Simulation summary

formula & symmetry & system & method & remark & result \\
\hline
α-GeSe & - & Pt$_\text{Ge}$ center & G0W0@r2SCAN + r2SCAN+rVV10 relaxation energies & spin-orbit coupling matters here, and is left out; less sure for a partly filled d or f shell; a charge may not be stable; not converged with the cell's size; not checked against measurements & (2-/3-) triple acceptor level above the valence band 1.47 eV \\
monoclinic HfO2 & P21/c & interstitial B & HSE06 & a lower state may be missing; the host's gap may be too narrow; this method missed its lab check & (-/3-) transition level above the valence band 4.94 eV; (-/3-) transition level below the conduction band 0.79 eV \\
cubic BAs & - & Mn$_\text{B}$ center, total magnetic moment 4 μB for q = 0 and 5 μB for q = -1 & r2SCAN & this method missed its lab check & (0/-) acceptor level above the valence band 0.47 eV; (0/-) acceptor level below the conduction band 0.90 eV \\
cubic Y$_2$O$_3$ & - & (Ge$_\text{Y}$ + Zr$_\text{Y}$) complex, energetically preferred configuration in each charge state & HSE06 & not checked against measurements & (-/2-) double acceptor level above the valence band 5.09 eV; rate of change with pressure of E$_T$ − E$_V$ for the (-1/-2) level 26 meV/GPa; pressure coefficient of the (-1/-2) transition level relative to the conduction band, as depth below the CBM 3 meV/GPa \\
monoclinic InGaZnO$_4$ & P2/m & (Al$_\text{Zn}$ + O$_\text{i}$) complex, no cation disorder, net spin moment per supercell 1 μB in charge state 0 and 0 μB in charge state -1 & HSE06 & one charge is never the lowest (negative U) & (0/-) acceptor level above the valence band 1.82 eV; (0/-) acceptor level below the conduction band 1.20 eV \\
Au_i in amorphous HfSiO$_4$ & - & lowest-energy site per supercell, averaged over supercells & r2SCAN & not checked against measurements; a learned potential made the glass & (3+/2+) triple donor level above the valence band 0.21 eV; (2+/+) double donor level above the valence band 0.42 eV; (+/-) transition level above the valence band 2.61 eV \\
θ-Al2O3 & C2/m & Ga on Al's site next to a vacancy of O, in its lowest form at each charge & r2SCAN & its two charges lie on unlike sites or axes; one charge would lose its carrier to a band; not checked against measurements & (-/2-) double acceptor level above the valence band 5.62 eV; rate of change with pressure of E$_T$ − E$_V$ for the (-1/-2) level 43 meV/GPa; pressure coefficient of the (-1/-2) transition level relative to the conduction band, as depth below the CBM 2 meV/GPa \\
HfZrO4 & Pc & interstitial N, net spin 0 μB at charge +3 and 1 μB at charge +2, in a metastable form at charge +3 & r2SCAN & this method missed its lab check & (3+/2+) triple donor level above the valence band 0.42 eV; (3+/2+) triple donor level below the conduction band 4.05 eV \\
zinc-blende BP & - & Pd$_\text{B}$ center & G0W0@r2SCAN + r2SCAN relaxation energies & less sure for a partly filled d or f shell; a charge may not be stable; not converged with the cell's size; not checked against measurements & (2+/+) double donor level above the valence band 0.15 eV \\
cubic InAl$_3$P$_4$ & P$\bar{4}$3m & Ti$_\text{i}$ center, alloy with an ordered atomic arrangement & G0W0@r2SCAN + r2SCAN relaxation energies & a lower state may be missing; less sure for a partly filled d or f shell; a charge may not be stable; an unsure finite-size correction; the host's gap may be too narrow; not converged with the cell's size; not checked against measurements & (4+/3+) transition level above the valence band 0.35 eV \\
wurtzite GaN & P6$_3$mc & (Ca$_\text{Ga}$ + Si$_\text{Ga}$) complex, energetically preferred configuration in each charge state & DD-r2SCAN & not checked against measurements & (+/0) donor level above the valence band 0.50 eV; rate of change with pressure of E$_T$ − E$_V$ for the (+1/0) level -3 meV/GPa; pressure coefficient of the (+1/0) transition level relative to the conduction band, as depth below the CBM 41 meV/GPa \\
Mg_Se in free-standing monolayer 2H-WSe$_2$ & - & - & rev-vdW-DF2 & such values missed their lab check & (+/0) donor level above the valence band 0.31 eV; (+/0) donor level below the conduction band 1.28 eV; ε(+1/0) − E$_{vac}$ -5.00 eV; (0/-) acceptor level above the valence band 1.33 eV; (0/-) acceptor level below the conduction band 0.27 eV; ε(0/-1) − E$_{vac}$ -3.98 eV \\
C & Fd-3m & interstitial C, net spin 0 μB at charge 0 and 1 μB at charge -1 & r2SCAN & the spin is unsure; may be a broken-symmetry spin state; this method missed its lab check & (0/-) acceptor level above the valence band 3.69 eV; (0/-) acceptor level below the conduction band 0.67 eV \\
tetragonal MgZnSe$_2$ & P$\bar{4}$m2 & Au$_\text{Mg}$ center, alloy with an ordered atomic arrangement & HSE06 & spin-orbit coupling matters here, and is left out; less sure for a partly filled d or f shell; a lower state may be missing; the host's gap may be too narrow & (+/0) donor level above the valence band 0.39 eV; (+/0) donor level below the conduction band 2.55 eV; (0/-) acceptor level above the valence band 1.10 eV; (0/-) acceptor level below the conduction band 1.84 eV \\
β-Si$_3$N$_4$ & P6$_3$/m & C$_\text{Si}$ center, total magnetic moment 1 μB for q = -3 and 0 μB for q = -4 & HSE06 & one charge is never the lowest (negative U); it has rearranged away from the named sites; the same atoms are lower as another defect; an unsure charge correction & (3-/4-) transition level above the valence band 5.36 eV; (3-/4-) transition level below the conduction band 0.41 eV \\
HfSiO4 & I41/amd & interstitial Ti & DD-RSH-CAM & a lower state may be missing; less sure for a partly filled d or f shell; this method missed its lab check & (4+/3+) transition level above the valence band 2.94 eV; (4+/3+) transition level below the conduction band 5.95 eV; (3+/2+) triple donor level above the valence band 4.48 eV; (3+/2+) triple donor level below the conduction band 4.41 eV; (2+/+) double donor level above the valence band 6.19 eV; (2+/+) double donor level below the conduction band 2.70 eV \\